First-principles data

- InGaS2 (space group R3m), -1% uniaxial strain along [0001]: r²SCAN+D3(BJ) energy relative to the unstrained cell 0.253 meV/atom, uniaxial stress, positive in tension -0.345 GPa
- tetragonal ordered CdS0.5Te0.5 (space group P-4m2), +1.2% uniaxial strain along [100]: r²SCAN energy relative to the unstrained cell 0.507 meV/atom, uniaxial stress, positive in tension 0.530 GPa
- tetragonal Ga3P2As (space group I-4m2), -3% biaxial strain in the (001) plane: GFN1-xTB (tight binding) energy relative to the unstrained cell 13.85 meV/atom, mean in-plane stress, positive in tension -3.357 GPa
- tetragonal B2PAs (space group P-4m2), -3.6% uniaxial strain along [100]: PET-MAD-S 1.6 (machine-learned potential) energy relative to the unstrained cell 17.45 meV/atom, uniaxial stress, positive in tension -12.84 GPa
- tetragonal Co2Ni3Ag (space group P4/mmm), +1.5% biaxial strain in the (001) plane, other dimensions held: SevenNet-0 (machine-learned potential) energy relative to the unstrained cell 6.403 meV/atom, mean in-plane stress, positive in tension 5.414 GPa
- orthorhombic HgBe3S2Se2 (space group Pmm2), +1.6% biaxial strain in the (001) plane: r²SCAN energy relative to the unstrained cell 3.317 meV/atom, mean in-plane stress, positive in tension 1.776 GPa
- hexagonal LiO (space group P-6m2), +3% shear strain between [0001] and [11-20]: PBEsol energy relative to the unstrained cell 0.255 meV/atom, shear stress 0.327 GPa
- Na3HF2 (space group Immm), +0.8% uniaxial strain along [001]: PBEsol energy relative to the unstrained cell 0.160 meV/atom, uniaxial stress, positive in tension 0.500 GPa
- monoclinic Al4N3P (space group Pm), +3% biaxial strain in the (001) plane, other dimensions held: PET-OMAD-S (machine-learned potential) energy relative to the unstrained cell 22.97 meV/atom, mean in-plane stress, positive in tension 9.271 GPa
- trigonal LaCuS2 (space group P3m1), +0.75% shear strain between [0001] and [1-100]: BEEF-vdW energy relative to the unstrained cell 0.059 meV/atom, shear stress 0.124 GPa
- trigonal Se, -2% biaxial strain in the (0001) plane: PET-OMAD-S+D3(BJ) (machine-learned potential) (remark: doubtful: it relaxed to a cell whose proportions differ from the given one's by over 8%) energy relative to the unstrained cell 2.888 meV/atom, mean in-plane stress, positive in tension -1.126 GPa
- monoclinic Bi2Se3 (space group P2_1/m), -4.5% biaxial strain in the (100) plane: PBEsol energy relative to the unstrained cell 24.47 meV/atom, mean in-plane stress, positive in tension -2.814 GPa
- cubic BN, +3.6% uniaxial strain along [001], other dimensions held: PBEsol+D3 energy relative to the unstrained cell 18.93 meV/atom, uniaxial stress, positive in tension 28.40 GPa
- monoclinic Sc6AlGaSi4 (space group C2/m), -0.8% biaxial strain in the (001) plane: PET-OMAD-S (machine-learned potential) energy relative to the unstrained cell 1.792 meV/atom, mean in-plane stress, positive in tension -1.974 GPa
- B-type Sc2O3, +1.5% uniaxial strain along [001], other dimensions held: r²SCAN energy relative to the unstrained cell 2.867 meV/atom, uniaxial stress, positive in tension 5.399 GPa
- rhombohedral TiV2MoO6 (space group R3), +2.4% biaxial strain in the (11-20) plane, other dimensions held: PBEsol (remark: doubtful: two programs disagree under PBEsol) energy relative to the unstrained cell 18.04 meV/atom
- tetragonal LiHg2BSe4 (space group I-4), -3% biaxial strain in the (001) plane: PBEsol energy relative to the unstrained cell 9.137 meV/atom, mean in-plane stress, positive in tension -2.261 GPa
- delafossite YCuO2 (space group R-3m), +2% biaxial strain in the (11-20) plane, other dimensions held: r²SCAN energy relative to the unstrained cell 12.14 meV/atom, mean in-plane stress, positive in tension 6.081 GPa
- chalcopyrite CuGaS2 (space group I-42d), -1% uniaxial strain along [110]: PBEsol energy relative to the unstrained cell 0.605 meV/atom, uniaxial stress, positive in tension -1.060 GPa
- In4BiSb3 (space group P-43m), +2.4% uniaxial strain along [001]: CAM-B3LYP energy relative to the unstrained cell 3.553 meV/atom
- α-V2O5 (space group Pmmn), +1% biaxial strain in the (001) plane: MACE-MPA-0 (machine-learned potential) (remark: doubtful: it relaxed to a cell whose proportions differ from the given one's by over 8%) energy relative to the unstrained cell 1.945 meV/atom, mean in-plane stress, positive in tension 2.178 GPa
- cubic ordered Ge0.5Si2.5N4 (space group F-43m), +0.8% uniaxial strain along [111]: PET-OMat-S (machine-learned potential) energy relative to the unstrained cell 1.088 meV/atom, uniaxial stress, positive in tension 5.105 GPa
- orthorhombic CaScZn4 (space group Pmmm), -2% biaxial strain in the (001) plane: PET-MAD-S 1.6 (machine-learned potential) energy relative to the unstrained cell 5.830 meV/atom, mean in-plane stress, positive in tension -2.566 GPa
- tetragonal MgSeO4 (space group I-4), +0.75% biaxial strain in the (001) plane: PBEsol energy relative to the unstrained cell 0.100 meV/atom, mean in-plane stress, positive in tension 0.117 GPa
- Ga3AlN4 (space group P3m1), +1.2% biaxial strain in the (0001) plane: r²SCAN energy relative to the unstrained cell 4.373 meV/atom, mean in-plane stress, positive in tension 5.325 GPa
- rhombohedral Mg2In3GaO8 (space group R-3m), -2.4% biaxial strain in the (11-20) plane: MACE-MPA-0 (machine-learned potential) energy relative to the unstrained cell 11.04 meV/atom, mean in-plane stress, positive in tension -5.952 GPa
- orthorhombic Si2CSn (space group Fmm2), -3% biaxial strain in the (010) plane: HSE06 energy relative to the unstrained cell 27.16 meV/atom, mean in-plane stress, positive in tension -7.917 GPa
- rhombohedral Sb2Se2Te (space group R-3m), -3% uniaxial strain along [11-20]: LDA energy relative to the unstrained cell 5.063 meV/atom, uniaxial stress, positive in tension -1.988 GPa
- monoclinic Mg3Te2S (space group Cc), +1.5% biaxial strain in the (001) plane, other dimensions held: LDA energy relative to the unstrained cell 4.023 meV/atom, mean in-plane stress, positive in tension 1.483 GPa
- TiSiC2 (space group P3m1), -3% uniaxial strain along [0001]: PBEsol energy relative to the unstrained cell 3.405 meV/atom, uniaxial stress, positive in tension -2.815 GPa
- tetragonal ordered MgSe0.4Te0.6 (space group I-4m2), +1.6% uniaxial strain along [001], other dimensions held: TM energy relative to the unstrained cell 1.133 meV/atom, uniaxial stress, positive in tension 0.771 GPa
- tetragonal Y2PdAg (space group P4/mmm), +2% biaxial strain in the (110) plane, other dimensions held: PET-OMat-S (machine-learned potential) energy relative to the unstrained cell 9.095 meV/atom, mean in-plane stress, positive in tension 3.010 GPa